Simulation summary

TaRu3Ge2, (101) film, about 11 Å thick (on the ordered crystal's own axes), with Pt for the outermost Ru
functional: SCAN+rVV10
density of states within about 0.2 eV of the Fermi level: 0.411 states/eV per atom

CoPd2 [I4/mmm], (001) surface, 5.5 Å film
functional: SOGGA
density of states within about 0.2 eV of the Fermi level: 1.183 states/eV per atom
spin polarisation near the Fermi level: -67.12 %
largest spin moment on one atom: 2.094 μB

HfZr2TiN4 [C2/m, monoclinic], (010) surface plane, d_slab = 7.9 Å
functional: DFT (r2SCAN)
density of states within about 0.2 eV of the Fermi level: 0.449 states/eV per atom

B1 zirconium nitride
functional: r²SCAN+SOC
density of states within about 0.2 eV of the Fermi level: 0.324 states/eV per atom
mean Fermi velocity: 10.36 10⁵ m/s

nickel selenide, (0001) slab, ~8 Å thick
functional: DFT-LDA
density of states within about 0.2 eV of the Fermi level: 0.815 states/eV per atom

Ba2NiP [R3m, rhombohedral], (11-20) surface plane, d_slab = 4.1 Å
functional: DFT (PBEsol)
density of states within about 0.2 eV of the Fermi level: 0.718 states/eV per atom

Ti2ZnN [Cmcm]
functional: MS-B86bl
density of states within about 0.2 eV of the Fermi level: 0.534 states/eV per atom

FeCo2 [C2/m, monoclinic], (001) surface plane, d_slab = 4.0 Å
functional: HISS
density of states within about 0.2 eV of the Fermi level: 0.291 states/eV per atom
spin polarisation near the Fermi level: -24.42 %
largest spin moment on one atom: 3.291 μB